{"formula": "junction between AlAs0.0625Sb0.9375 and InAs, strained to GaSb (110)", "xc": "HSE06+SOC", "conduction band offset of InAs with respect to AlAs0.0625Sb0.9375 [eV]": -1.412, "valence band offset of AlAs0.0625Sb0.9375 with respect to InAs [eV]": 0.184, "theoretical energy gap of AlAs0.0625Sb0.9375 [eV]": 1.481, "theoretical energy gap of InAs [eV]": 0.253}
{"formula": "junction between β-AlIn0.25Ga0.75O3 and β-Al0.25Ga1.75O3, strained to β-AlIn0.25Ga0.75O3 (010)", "xc": "a dielectric-dependent hybrid+SOC", "conduction band offset of β-Al0.25Ga1.75O3 with respect to β-AlIn0.25Ga0.75O3 [eV]": -0.355, "theoretical energy gap of β-AlIn0.25Ga0.75O3 [eV]": 5.796, "theoretical energy gap of β-Al0.25Ga1.75O3 [eV]": 5.318}
{"formula": "junction between ZnS0.25Te0.75 and Hg0.5625Zn0.4375Se0.6875Te0.3125, strained to CdS0.5625Se0.4375 (001)", "xc": "HSE06+SOC", "conduction band offset of Hg0.5625Zn0.4375Se0.6875Te0.3125 with respect to ZnS0.25Te0.75 [eV]": -1.280, "valence band offset of ZnS0.25Te0.75 with respect to Hg0.5625Zn0.4375Se0.6875Te0.3125 [eV]": -0.010, "theoretical energy gap of ZnS0.25Te0.75 [eV]": 1.760, "theoretical energy gap of Hg0.5625Zn0.4375Se0.6875Te0.3125 [eV]": 0.469}
{"formula": "junction between β-Al0.75In0.25GaO3 and β-AlGaO3, strained to β-Ga2O3 (001)", "xc": "a dielectric-dependent hybrid+SOC", "conduction band offset of β-AlGaO3 with respect to β-Al0.75In0.25GaO3 [eV]": 0.484, "theoretical energy gap of β-Al0.75In0.25GaO3 [eV]": 5.496, "theoretical energy gap of β-AlGaO3 [eV]": 6.044}
{"formula": "InAs/GaAs0.125Sb0.875 on InP(001)", "xc": "HSE06+SOC", "conduction band offset of GaAs0.125Sb0.875 with respect to InAs [eV]": 0.941, "valence band offset of InAs with respect to GaAs0.125Sb0.875 [eV]": -0.600, "theoretical energy gap of InAs [eV]": 0.319, "theoretical energy gap of GaAs0.125Sb0.875 [eV]": 0.659}
{"formula": "junction between In0.125Al0.875As0.0625Sb0.9375 and Al0.0625Ga0.9375Sb, strained to GaSb (001)", "xc": "HSE06+SOC", "conduction band offset of Al0.0625Ga0.9375Sb with respect to In0.125Al0.875As0.0625Sb0.9375 [eV]": -0.403, "valence band offset of In0.125Al0.875As0.0625Sb0.9375 with respect to Al0.0625Ga0.9375Sb [eV]": -0.353, "theoretical energy gap of In0.125Al0.875As0.0625Sb0.9375 [eV]": 1.396, "theoretical energy gap of Al0.0625Ga0.9375Sb [eV]": 0.640}
{"formula": "In0.125Al0.4375Ga0.4375N/In0.1875Al0.8125N on GaN(0001)", "xc": "HSE06+SOC", "conduction band offset of In0.1875Al0.8125N with respect to In0.125Al0.4375Ga0.4375N [eV]": 0.204, "theoretical energy gap of In0.125Al0.4375Ga0.4375N [eV]": 3.548}
{"formula": "junction between GaAs and ZnSe0.8125Te0.1875, strained to GaAs (110)", "xc": "HSE06+SOC", "remark": "this method failed a lab check: barrier for electrons", "conduction band offset of ZnSe0.8125Te0.1875 with respect to GaAs [eV]": 0.150}
{"formula": "junction between Si0.65625Ge0.3125Sn0.03125 and Si0.5Ge0.5, strained to Si0.5Ge0.5 (001)", "xc": "HSE06+SOC", "conduction band offset of Si0.5Ge0.5 with respect to Si0.65625Ge0.3125Sn0.03125 [eV]": 0.099, "valence band offset of Si0.65625Ge0.3125Sn0.03125 with respect to Si0.5Ge0.5 [eV]": -0.066, "theoretical energy gap of Si0.65625Ge0.3125Sn0.03125 [eV]": 0.935, "theoretical energy gap of Si0.5Ge0.5 [eV]": 0.968}
{"formula": "junction between LaScO3 and Sr0.5Pb0.5ZrO3, strained to Sr0.5Pb0.5ZrO3 (001)", "xc": "a dielectric-dependent hybrid+SOC", "remark": "this method failed a lab check: barrier for electrons", "conduction band offset of Sr0.5Pb0.5ZrO3 with respect to LaScO3 [eV]": -1.052}
{"formula": "junction between In0.25Al0.75N and Al0.8125Ga0.1875N, strained to GaN (0001)", "xc": "HSE06+SOC", "conduction band offset of Al0.8125Ga0.1875N with respect to In0.25Al0.75N [eV]": 0.905, "theoretical energy gap of In0.25Al0.75N [eV]": 3.569, "theoretical energy gap of Al0.8125Ga0.1875N [eV]": 4.669}
{"formula": "AgTaO3/PbTiO3 on SrTiO3(001)", "xc": "a dielectric-dependent hybrid+SOC", "remark": "this method failed a lab check: barrier for electrons", "conduction band offset of PbTiO3 with respect to AgTaO3 [eV]": -0.308}
{"formula": "junction between GaAs and Al0.125Ga0.875As, strained to Al0.6875Ga0.3125As (001)", "xc": "HSE06+SOC", "conduction band offset of Al0.125Ga0.875As with respect to GaAs [eV]": 0.061, "valence band offset of GaAs with respect to Al0.125Ga0.875As [eV]": 0.077, "theoretical energy gap of GaAs [eV]": 1.281, "theoretical energy gap of Al0.125Ga0.875As [eV]": 1.419}
{"formula": "Al0.4375Ga0.5625P/Al0.6875Ga0.3125P on GaP(001)", "xc": "HSE06+SOC", "conduction band offset of Al0.6875Ga0.3125P with respect to Al0.4375Ga0.5625P [eV]": -0.156, "valence band offset of Al0.4375Ga0.5625P with respect to Al0.6875Ga0.3125P [eV]": 0.143, "theoretical energy gap of Al0.4375Ga0.5625P [eV]": 2.216, "theoretical energy gap of Al0.6875Ga0.3125P [eV]": 2.203}
{"formula": "junction between ZnSe and Zn0.3125Mg0.6875Se, strained to GaAs (110)", "xc": "HSE06+SOC", "conduction band offset of Zn0.3125Mg0.6875Se with respect to ZnSe [eV]": 0.258, "valence band offset of ZnSe with respect to Zn0.3125Mg0.6875Se [eV]": 0.429, "theoretical energy gap of ZnSe [eV]": 2.318, "theoretical energy gap of Zn0.3125Mg0.6875Se [eV]": 3.005}
{"formula": "junction between Al0.1875Ga0.8125N and GaN, strained to GaN (10−10)", "xc": "HSE06+SOC", "conduction band offset of GaN with respect to Al0.1875Ga0.8125N [eV]": -0.185, "theoretical energy gap of Al0.1875Ga0.8125N [eV]": 3.503, "theoretical energy gap of GaN [eV]": 3.222}